We ran PBE0-D3(BJ) on gaseous CrCl4 and found that its d(Cr-Cl), centre to ligand is 2.097 angstrom, its intrinsic atomic orbital (IAO) charge of the central Cr atom is 1.20 e and its central-atom Cr charge from Bader charge analysis is 1.72 e.
When the product complex for the gas-phase ligand-exchange reaction CrO2Cl2 + Al(CH3)3 → CrO2(CH3)Cl + Al(CH3)2Cl (S = 0) is calculated with ωB97X-D3(BJ), the Cr–Cl distance (bond broken in the reaction) is 3.46 angstrom, the Cr–Cl Mayer BO (bond cleaved in the reaction) is 0.07, the Al–C distance (bond broken in the reaction) is 4.06 angstrom, the Al–C Mayer BO (bond cleaved in the reaction) is 0.00, the distance between the Cr and C atoms that become bonded in the reaction is 1.96 angstrom and the Mayer bond order of the Cr–C bond formed in the reaction is 1.07.
When the transition state for the gas-phase ligand-exchange reaction CrO2Cl2 + Si2H6 → CrH(O)2Cl + SiH3SiH2Cl (reaction path with spin multiplicity 1) is calculated with ωB97X-D3(BJ), the breaking Cr–Cl bond length is 2.38 angstrom, the Mayer bond order of the scissile chromium–chlorine bond is 0.65, the breaking Si–H bond length is 1.74 angstrom, the Mayer bond order of the scissile silicon–hydrogen bond is 0.34, the Cr···H separation in the nascent bond is 1.61 angstrom and the Mayer bond order between the bond-forming Cr and H atoms is 0.55.
When the gas-phase ligand exchange CrO2Cl2 + BH3 → CrH(O)2Cl + BH2Cl is calculated with ωB97X-D3(BJ), the d(Cr-Cl) for the reacting bond of reactant 1 is 2.11 angstrom, the Mayer bond order in reactant 1 of the Cr–Cl bond involved in the reaction is 1.05, the Hirshfeld stockholder charge of the first reactant's chromium atom is 0.70 e, the length of the reacting B–H bond in the second reactant is 1.20 angstrom, the MBO of the reacting B–H bond in reactant 2 is 0.98 and the boron partial charge in reactant 2 (Hirshfeld scheme) is 0.18 e.